First-principles data

the gas-phase abstraction Mo((CH3)3CN)2(N(CH3)2)2 + CH3 → Mo(CH3C(CH2)(CH3)N)((CH3)3CN)(N(CH3)2)2 + CH4 was studied in ωB97X-D3(BJ), where its ΔS‡(298 K, 1 bar) relative to separated reactants on the doublet surface equals -144.6 J/(mol K) and its change in zero-point energy on going from the free reactants to the doublet transition state equals -2.3 kJ mol⁻¹. The etch step (*Si)2(*SiCl)SiCl + Cl(g) → (*Si)(*SiCl)SiCl2 + *Si• (Cl• breaking the Si-Si back bond; biaxially strained by +2%) on Si(100)-(2×1) surface with every surface dimer terminated by one Cl per atom (1.23 nm² cell) was studied in transition-state theory on RPBE//r2SCAN+rVV10 (remark: r2SCAN+rVV10 missed its lab check on barriers; a barrierless path may exist; semilocal DFT tends to lower or remove radicals' barriers; the saddle may be that of another motion; without the halogen atom's spin-orbit coupling), where its log10 of the gas-surface reaction rate per open site in s⁻¹ at 1 Torr and 25 °C, gas phase as the initial state equals 2.5, its log10 of the gas-surface reaction rate per open site in s⁻¹ at 1 Torr and 250 °C, gas phase as the initial state equals 3.1 and its log10 of the gas-surface reaction rate per open site in s⁻¹ at 1 Torr and 600 °C, gas phase as the initial state equals 3.5. Within LC-ωPBE-D3(BJ)/SMD//B3LYP-D4, aqueous Si-N scission of Si(NH2)(OH)2-NH2 (SiN cluster model) by 2 HF (3 further explicit waters, etchant at 1 mol/L, its parts already together, associative path) (remark: this method missed its lab check; the change with temperature is unreliable; ωB97M-V's Si-N barriers are far below those from measured etch rates) is found to have a log10 of the per-bond transition state theory rate in s⁻¹ at 80 °C with 1 M preformed etchant complex of 6.1. Within HSE06 ΔSCF on r2SCAN geometries, an O atom (neighbours Ga at 1.89 Å (which has 5 O), Ga at 1.93 Å (5 O), Zn at 1.95 Å (4 O), Zn at 2.38 Å (4 O); 3.98 Å from the defect) at an O vacancy holding two H (charge 0; as two H on metals; the missing O was bonded to 2 Ga and 1 Zn; nearest metals Zn at 1.7 Å, Ga at 2.3 Å, Ga at 2.3 Å, Zn at 3.4 Å and Ga at 3.4 Å) in amorphous Ga-Zn-O with Ga:Zn = 1:2 (remark: not checked against measurements; a learned potential made the glass) is found to have a ΔEB(O 1s) with respect to the pristine-film O average of 0.16 eV. substitutional C_Si at the coincidence-site interface of C54-structure TiSi2(001) with TiN(111) terminated by Ti (one solute atom per 1.38 nm², matched at 7:19 surface cells, rotated by 4.2°, TiN strained by -3.1% and -3.6%, with a the shortest axis and c the longest) was studied in PBEsol (remark: not checked against measurements; an idealized interface, with no sites tried inside the TiN; the host has moments that may be an artifact; the interface was relaxed in a higher electronic state; the solute relaxes over 1 Å off that site), where its segregation energy from its most stable form, off the lattice sites beside an empty Si site, in bulk TiSi2 (negative if bound) (most stable site) equals -2.30 eV. the reaction Ru(PhEt)(chd)* → Ru(cyclo[C(CH2CH2)CHCHCHCHCH])(chd)* + H* on Ru(10-15) precovered with 1.2 PhEt per nm² (1.69 nm² cell, PhEt: ethylbenzene, chd: 1,3-cyclohexadiene) was studied in rev-vdW-DF2 (remark: this method missed its lab check on clean surfaces' barriers; an adsorbate's ring lies on the surface, and has nearly left its metal), where its transition-state energy relative to the adsorbed reactant equals 0.98 eV. Within ωB97M-V/C-PCM//B3LYP-D4, OH⁻ cleavage of Si-C in SiF3-CH2NH2(aq), a cluster model of a low-κ film as made or after plasma (3 further explicit waters, etchant at 1 mol/L, associative path) (remark: this method missed its lab check) is found to have a G_rel of the product complex (25 °C, reference: infinitely separated reactants) of -181.2 kJ mol⁻¹. A surface Ta atom (bonded to 3 N, and to O of the adsorbate; level with the adsorbate-free surface's top heavy atom; one of 3 alike) beside reacted iPrOH (split into C3H7O (on Ta) and H (on Ta)) on bare θ-TaN(0001), ending in Ta (coverage 1.12 per nm²) was studied in r2SCAN ΔSCF on r2SCAN+rVV10 geometries (remark: its lab check passed, but had no case like this; the surface is metastable, as it has a lower form; other products may be lower), where its Ta 4f7/2 relative binding energy (substrate line set to zero) equals -0.63 eV, its initial-state term of ΔEB(Ta 4f7/2) relative to the substrate line equals -0.18 eV and its relaxation contribution to the Ta 4f7/2 chemical shift with respect to the substrate peak equals -0.45 eV. The (C_O + Ta_Hf) complex in monoclinic HfO2 [P2_1/c, monoclinic] (charge +2, spin 1/2, on the O site with 3 Hf at a mean 2.08 Å, about C1 symmetry, nucleus: O with 3 Hf at 2.05 to 2.10 Å, 2.8 Å from the atom with the most spin) was studied in r2SCAN on HSE06 geometries, where its ¹⁷O NQCC equals -0.65 MHz and its site spin magnetisation (Voronoi-cell integration) equals 0.021 electrons. The band of the Si-N stretch of NH2 bonded to Si (mixed with the motion of the slab's own bonds; one mode per cell) at the reacting site before the step N-H* + SiCl4 → N-SiCl3* + HCl on β-Si3N4(0001) (NH2: 6.0 nm⁻², NH: 6.0 nm⁻²) (1.5 nm² cell) was studied in r2SCAN+rVV10 (remark: not checked against measurements), where its integrated IR absorption intensity per cell, polarised along the surface normal equals 21 km/mol. Within optB88-vdW//rev-vdW-DF2, the reaction Co(tmeda)Cl2(g) → Co(s) + 5/2 C(s) + N2(g) + 7/2 CH4(g) + 2 HCl(g) (tmeda: tetramethylethylenediamine) (remark: this method missed its lab check, putting depositions too far uphill) is found to have a reaction energy without zero-point or thermal corrections of -0.87 eV, a reaction free energy at 200 °C with each gas at 1 bar of -5.16 eV, a reaction free energy at 300 °C with each gas at 1 bar of -5.92 eV and a reaction free energy at 400 °C with each gas at 1 bar of -6.67 eV. Within r2SCAN+rVV10, the reaction Si-O + H2S → Si-SH + H-O of one molecule with one Si-O bond in carbon-doped oxide (SiCOH) with one CH3 per Si (amorphous Si22C22O33H66 model) (at one 1.62 Å bond picked as typical, with the attacked Si bonded to 3 O and 1 C, and the leaving O to 2 Si at an angle of 148° to the bond) (remark: not checked against measurements; the glass is a bond-switching model) is found to have an energy of the unreacted molecule adjacent to the bond vs. the isolated molecule and guest-free glass of -0.43 eV. V_As near the Al2O3/InAs(001) interface (In-terminated InAs) (2.0 Å into the InAs from interface 1, the upper cation-terminated (001) face of InAs against Al2O3, at a site bonded to 4 In) was studied in HSE06 (remark: one site in one model; the defect moves or rebonds away from this site; this method missed its lab check), where its Fermi-contact term A_iso for In-115, atom of highest spin density, q = +2 equals 847.1 MHz. an intermediate of the gas-phase ligand exchange BBr3 + Al(N(CH3)2)3 → BBr2N(CH3)2 + Al(N(CH3)2)2Br (singlet, with both the old and the new bonds) was studied in PBE0-D3(BJ)//ωB97X-D3(BJ) (remark: not checked against measurements), where its H − H(separated reactants) at 298 K equals -182.4 kJ mol⁻¹. The Sc_Sn defect in rutile SnO2 [P4_2/mnm, tetragonal] (charge +1, spin 1, about C2v symmetry, nucleus: Sn with 6 O at 2.06 to 2.08 Å, 3.61 Å from the atom with the most spin, mean of 4 alike) was studied in PBEsol on HSE06 geometries (remark: not a gapped ground state in this method; the isotropic part lacks core polarization), where its isotropic ¹¹⁹Sn hyperfine coupling constant A_iso equals 21.4 MHz and its anisotropic ¹¹⁹Sn hyperfine coupling constant b (A∥ = a + 2b) equals -0.50 MHz. Within PBEsol, interstitial Br diffusion in CuAu-I ordered In0.5Ga0.5As (an ordered alloy, path: the lowest for long-range travel within one plane, charge +1) (remark: a rival form or path lies close; not checked against measurements) is found to have a lowest principal component of the activation elastic dipole tensor, transition state minus the orientation average of the ground state (positive if the crystal expands) of -5.6 eV, a middle eigenvalue of ΔP = P_saddle − ⟨P_ground state⟩, with ⟨ ⟩ the average over orientations (positive for lattice expansion) of -2.1 eV and a ΔP_max, largest principal elastic dipole of the transition state after subtracting the orientation-averaged ground-state dipole (positive for dilatation of the crystal) of 9.6 eV.